ZrN (Fm-3m) (on the lattice of TiN) was studied in PBEsol, where its B0 equals 669 GPa. Measurements on unstrained ZrN (cubic rocksalt, Fm-3m) find a bulk modulus of 249 GPa.
HfGeSiN₄ (Cm) was studied in PBEsol, where its calculated smallest valence-to-conduction band gap at the same k-point equals 0.415 eV.
Within SevenNet-l3i5 (machine-learned potential), Hf8C5 (R-3m) is found to have a softest optical mode frequency at q = 0 (negative if unstable) of 104.4 cm-1.
LaBiFe₂O₆ (R32) (-1.6% biaxial strain in the (0001) plane) was studied in SevenNet-0 (machine-learned potential), where its volume equals 12 Å3/atom.
Mn₂SbBr (P3m1) was studied in rVV10, where its ρ_calc equals 5.127 g/cm³, its average nearest-neighbour interatomic distance equals 2.650 Å, its a-axis lattice constant equals 4.017 Å, its c equals 7.220 Å and its average Sb-site bond length (4 nearest neighbors) equals 2.670 Å.
tetragonal SrSnO₃ was studied in SevenNet-l3i5 (machine-learned potential), where its energy relative to the Pnma phase equals 11.18 meV per atom.
Within LDA, fluorite-type ScH2 (Fm-3m) (+3% biaxial strain in the (001) plane) is found to have a softest optical mode frequency at q = 0 (negative if unstable) of 1007 cm-1.
ScInBi₂O₆ (R3) (+6.75% shear strain between [0001] and [11-20]) was studied in PBE (remark: doubtful), where its conduction-band effective mass equals 0.82 m₀.
SrPbTi2O6 (Pmm2) (+3% shear strain between [001] and [100]) was studied in PBEsol (remark: doubtful), where its conduction-band effective mass equals 0.70 m₀.
Within r2SCAN+D3(BJ), CuC₅N₃H₄S (P2₁) (+1% biaxial strain in the (001) plane) (remark: doubtful) is found to have a hole conductivity effective mass (directional harmonic mean) of 2.178 m₀.
Within PBE, a two-dimensional structure of ordered GeS₁.₅Se₀.₅ (remark: doubtful) is found to have an E_vac − E_CBM of 5.8 eV.
α-Ge₃N₄ was studied in PBE, where its volume equals 13 Å3/atom.
LaZnFeO₄ (R3m) was studied in PET-OMat-S (machine-learned potential) (remark: without LO-TO splitting), where its highest phonon wavenumber at q = 0 (without LO–TO splitting) equals 635 cm-1.
GeSiCSn (Pmn2₁) (-1.5% uniaxial strain along [100]) was studied in rSCAN, where its N(E) within ~0.2 eV of EF equals 0.277 states/eV per atom.
BaPbTi₂O₆ (Amm2) was studied in LDA, where its calculated band gap equals 2.4 eV.
TiNiCu (I4mm) (-1% uniaxial strain along [110]) was studied in LDA, where its a-axis lattice constant equals 3.048 Å, its c equals 7.753 Å, its ρ_calc equals 7.843 g/cm³, its average nearest-neighbour interatomic distance equals 2.480 Å, its minimum first-shell coordination distance d_min of Cu equals 2.504 Å and its longest Cu bond length in the first coordination shell equals 2.583 Å.